First-principles data

With PET-OMAD-S (machine-learned potential), we obtain for Cu2Al (space group P21/m) (remark: without LO-TO splitting) a maximum zone-center phonon frequency (no LO-TO splitting) of 311 cm^-1.
Calculations on rhombohedral NaInTe2 (sodium indium telluride) (space group R-3m) with DFT (PBEsol) (remark: without LO-TO splitting) yield a maximum zone-center phonon frequency (no LO-TO splitting) of 162 cm^-1.
Calculations on orthorhombic Nb3V2Cr intermetallic (space group Cmmm) (ε_biax = +3.6% in the (001) plane) with PET-MAD-S 1.6 (machine-learned potential) (remark: without LO-TO splitting) yield a maximum zone-center phonon frequency (no LO-TO splitting) of 242 cm^-1.
With DFT (PBEsol), we obtain for Ti3Si4C7 (space group R3m) (remark: without LO-TO splitting) a maximum zone-center phonon frequency (no LO-TO splitting) of 847 cm^-1.
Calculations on tetragonal ordered Ge0.5Si0.5S2 (space group I-4) with DFT (PBEsol) (remark: without LO-TO splitting) yield a maximum zone-center phonon frequency (no LO-TO splitting) of 523 cm^-1.
With SevenNet-0 (machine-learned potential), we obtain for orthorhombic CsNO2 (space group Imm2) (remark: without LO-TO splitting) a maximum zone-center phonon frequency (no LO-TO splitting) of 1281 cm^-1.
With vdW-DF2, we obtain for antiperovskite Ca3SnO (space group Pm-3m) (+1.5% biaxial strain in the (111) plane) (remark: without LO-TO splitting) a maximum zone-center phonon frequency (no LO-TO splitting) of 271 cm^-1.
With AM05, we obtain for tetragonal VIr (remark: without LO-TO splitting) a maximum zone-center phonon frequency (no LO-TO splitting) of 251 cm^-1.
Calculations on Ba5Au2O8 (space group I4/mmm) with MACE-MPA-0 (machine-learned potential) (remark: without LO-TO splitting) yield a maximum zone-center phonon frequency (no LO-TO splitting) of 509 cm^-1.
Calculations on MnPt5 (space group P4/mmm) with MACE-MPA-0 (machine-learned potential) (remark: not the ground state; without LO-TO splitting) yield a maximum zone-center phonon frequency (no LO-TO splitting) of 235 cm^-1.
Calculations on In6P3AsSb2 (space group P3m1) with DFT (r2SCAN) (remark: without LO-TO splitting) yield a maximum zone-center phonon frequency (no LO-TO splitting) of 317 cm^-1.
Calculations on tetragonal SbSeO (space group I4/mmm) with DFT (PBEsol) (remark: without LO-TO splitting) yield a maximum zone-center phonon frequency (no LO-TO splitting) of 375 cm^-1.